Crystal; Space group; System; Theory; Result
cubic BAs; F-43m; interstitial Cu, charge +1; HSE06; diagonal element of the isotropic on-site force-constant matrix of Cu 7.1 eV/Å²
diamond (carbon); -; substitutional Cu impurity, charge state 0, 3 unpaired spins; r²SCAN; diagonal element of the isotropic on-site force-constant matrix of Cu 31.8 eV/Å²
cubic boron nitride; -; Cu in an interstitial position, defect charge of +1; r²SCAN; "minimum principal value of the onsite force-constant tensor Φii of the copper atom 5.3 eV/Å²; intermediate principal on-site spring constant k_mid of copper 44.1 eV/Å²; on-site IFC of Cu (stiffest axis) 44.1 eV/Å²"